Computed values

| crystal | system | functional | remark | net s spin on the atom (in its PAW sphere) [electrons] | net p spin on the atom (in its PAW sphere) [electrons] | net d spin on the atom (in its PAW sphere) [electrons] |
|---|---|---|---|---|---|---|
| amorphous InGaZnO4 of low density (4.75 g/cm³) | Zn atom (neighbours O at 1.96, 1.97, 1.98 and 2.01 Å; nearest metal Zn at 2.89 Å; 5.02 Å from the defect) at an O vacancy (charge +1; the missing O was bonded to 2 In and 1 Ga; nearest metals Ga at 1.9 Å, In at 2.0 Å, In at 2.5 Å, Ga at 3.3 Å and In at 3.7 Å) | LAK on r2SCAN geometries | a learned potential made the glass; this form is never the stable one in HSE06 | 0.002 | 0.003 | 0.002 |
| amorphous 2:1:2 indium-gallium-zinc oxide | In atom (neighbours O at 2.08, 2.13, 2.13, 2.17, 2.34 and 2.50 Å; nearest metal Ga at 2.88 Å; 5.6 Å from the defect) at an O vacancy (charge +1; the missing O was bonded to 1 In, 1 Ga and 1 Zn; nearest metals In at 2.1 Å, Zn at 2.2 Å, Ga at 2.5 Å, Zn at 3.4 Å and Zn at 3.5 Å) | DFT-r2SCAN | a learned potential made the glass; it may ionize in a larger cell; this form is never the stable one in HSE06 | 0.003 | 0.002 | 0.001 |